DFT results

Calculations on the (010) surface of Ag2AuGaF6 in C2/m (4.3 Å slab) with r2SCAN meta-GGA yield an electron affinity of 4.40 eV. With LDA+U, we obtain for the (100) surface of MgCdZnS3 in Imm2 (7.9 Å slab) (remark: doubtful: it includes the strain energy of another functional's geometry) a surface energy of 0.60 J/m2. Calculations on a neutral sulfur interstitial (S_i) in Na2In2SiS6 in Cc (44-atom supercell, elemental reference states) with r2SCAN+D3(BJ) (remark: doubtful: it includes the strain energy of another functional's geometry) yield a formation energy of 0.76 eV. Calculations on Rb2ZrCl4Br2 in C2/m with r2SCAN+SOC yield a formation energy of -2.19 eV/atom. With DFT-LDA, we obtain for CaPt2Ga2 in I4/mmm (remark: doubtful: it includes the strain energy of another functional's geometry) a formation energy of -0.83 eV/atom. Calculations on Ca4Ga8SnGe3 in I4/mmm with OFR2 yield a density of states within about 0.4 eV of the Fermi level of 0.437 states/eV per atom. With r2SCAN+SOC, we obtain for W substituting for V in Nb2V3Al in R-3m (1 in 12) a density of states within about 0.4 eV of the Fermi level of 0.993 states/eV per atom. With MACE-MPA-0 (machine-learned potential), we obtain for chromium substituting for indium (CrIn) (11-fold site) in Ni2In3 in P-3m1 (substitution level 1/18) a substitution energy of 1.29 eV.